DFT results

crystal; symmetry; system; functional; remark; net spin moment of the cell [μB]; largest spin moment on one atom [μB]
Nb2TiZnO8; P2, monoclinic; Al-for-Zn substitution, 1 in 4; r2SCAN+D3(BJ)-ATM; -; 1; 0.157
Al7P3As4; R3m; neutral As vacancy (site 4 of 4), 42-atom cell; DFT-PBEsol; doubtful; 0.331; 0.040
ZrSn3S8; P3m1; In substituting for Sn (site 1 of 3), 1 in 9; rVV10; -; 0.927; 0.103
Ba3CaRu2O9; P63/mmc; neutral Ni interstitial, 30-atom cell; r2SCAN+rVV10; not the ground state; 6; 1.250